Simulation summary

When a Li interstitial defect in YAG (Y3Al5O12) (Ia-3d) (with the pure elements as reservoirs) is calculated with HSE06 (remark: a lower state may be missing; not checked against measurements), the formation energy with the Fermi level at midgap is 0.01 eV, the equilibrium charge state for a mid-gap Fermi level is 1 e, the defect formation energy of the +1 charge state for E_F at the valence band edge is -3.13 eV and the defect formation energy of the 0 charge state for E_F at the valence band edge is 2.90 eV.
When Pt on Ge's site in α-quartz GeO2 (P3121) (with the pure elements as reservoirs) is calculated with HSE06 (remark: a hybrid suits this metal reservoir poorly; not checked against measurements), the formation energy with the Fermi level at midgap is 7.24 eV, the equilibrium charge state for a mid-gap Fermi level is 0.00 e, the defect formation energy of the +3 charge state for E_F at the valence band edge is 3.36 eV, the defect formation energy of the +2 charge state for E_F at the valence band edge is 3.97 eV, the defect formation energy of the +1 charge state for E_F at the valence band edge is 5.38 eV and the defect formation energy of the 0 charge state for E_F at the valence band edge is 7.24 eV.
We ran HSE06 on Rh on Hf's site in HfZrO4 (P-1) (an ordered alloy, with the pure elements as reservoirs) (remark: a hybrid suits this metal reservoir poorly; not checked against measurements) and found that its formation energy with the Fermi level at midgap is 9.07 eV, its equilibrium charge state for a mid-gap Fermi level is -1 e, its defect formation energy of the +1 charge state for E_F at the valence band edge is 9.08 eV, its defect formation energy of the 0 charge state for E_F at the valence band edge is 10.02 eV, its defect formation energy of the -1 charge state for E_F at the valence band edge is 11.79 eV and its defect formation energy of the -2 charge state for E_F at the valence band edge is 15.85 eV.
We ran HSE06 on a Cr interstitial defect in wurtzite BeO (with the pure elements as reservoirs) (remark: a lower state may be missing; a hybrid suits this metal reservoir poorly; not checked against measurements) and found that its formation energy with the Fermi level at midgap is 9.14 eV, its equilibrium charge state for a mid-gap Fermi level is 2 e, its defect formation energy of the +3 charge state for E_F at the valence band edge is -4.19 eV, its defect formation energy of the +2 charge state for E_F at the valence band edge is -0.42 eV, its defect formation energy of the +1 charge state for E_F at the valence band edge is 4.73 eV and its defect formation energy of the -3 charge state for E_F at the valence band edge is 35.43 eV.
When a Pd interstitial defect in CuAu-ordered Ga0.5Al0.5As (an ordered alloy, with the pure elements as reservoirs) is calculated with rev-vdW-DF2 with HSE06 band edges (remark: a lower state may be missing; not checked against measurements), the formation energy with the Fermi level at midgap is 1.02 eV and the equilibrium charge state for a mid-gap Fermi level is 0.00 e.
We ran rev-vdW-DF2 with HSE06 band edges on Mn on Ga's site in GaAlSb2 (P-4m2) (an ordered alloy, with the pure elements as reservoirs) (remark: not checked against measurements) and found that its formation energy with the Fermi level at midgap is 1.18 eV and its equilibrium charge state for a mid-gap Fermi level is -1 e.
When Ca on In's site in InAl3As4 (P-43m) (an ordered alloy, with the pure elements as reservoirs) is calculated with r2SCAN with HSE06 band edges (remark: not checked against measurements), the formation energy with the Fermi level at midgap is -0.19 eV and the equilibrium charge state for a mid-gap Fermi level is -1 e.
We ran rev-vdW-DF2 with HSE06 band edges on Li-site Au in ferroelectric LiTaO3 (with the pure elements as reservoirs) (remark: not checked against measurements) and found that its formation energy with the Fermi level at midgap is 5.85 eV and its equilibrium charge state for a mid-gap Fermi level is 0.00 e.